Y2SiGe (Amm2) by revTPSS (remark: doubtful: it includes the strain energy of another functional's geometry) -> mixing energy relative to YSi and YGe in the Cmcm structure 6.924 meV/atom